Computed values

PBEsol run on RhSi2 [Fm-3m] finished: E_form = -0.56 eV/atom
ensemble Monte Carlo (on r²SCAN's valleys corrected by HSE06) run on Ag2MgSnS4 [I-4], bands: hse06, direction: fastest, kelvin: 300, field: 100, length: 50 finished: average electron velocity over the first 50 nm at 100 kV/cm = 2.06 10⁷ cm/s, electron mobility parallel to the electric field (Monte Carlo) = 480 cm² V⁻¹ s⁻¹